Crystal; System; Theory; Remark; Result
pristine Ru(0001); "reaction HfCl4 → HfCl3* + Cl* at a full inhibitor layer of N,N-dimethylaniline (bound by PhNMe2 → C8H10N* + ½ H2; 1.9 per nm²), in-plane cell area 1.57 nm²"; r2SCAN+rVV10; "not checked against measurements; the inhibitors move aside, over an unknown barrier; the top may be a constrained point on the way into the layer"; "TS energy relative to separated reactants 0.88 eV; transition-state destabilization by the inhibitor (positive if raised), inhibited minus uninhibited surface at their respective best sites 3.70 eV"
free-standing (011) slab of polar orthorhombic (Pca21) HfO₂ with 8 cation layers; polar axis ∥ c, biaxial strain ε = -3%, 1 × (OH⁻ on the +P face, H⁺ on the −P face) added per 35 Å² surface cell; HSE06 on r2SCAN+rVV10 geometries; "this method missed its lab check; it may have no barrier to the lower form; sensitive to the arrangement of H; only metastable; the k-mesh can miss a band edge"; "IE from the bulk valence band edge (P⁺ face) 8.01 eV; ionisation energy I from bulk E_v at the surface with negative bound charge 7.19 eV"
the gas-phase dissociation MoF5(NHtBu) → MoF5 + NHtBu; -; ωB97M-V//ωB97X-D3(BJ); not checked against measurements; bond cleavage energy at 0 K 1.99 eV
adsorbed Mo(CO)₂ on Mo(110); -; optB88-vdW//rev-vdW-DF2; the same calculation in rev-vdW-DF2 missed its lab check; formation energy w.r.t. Mo(s) + CH₄(g) + H₂O(g) + H₂(g) 1.87 eV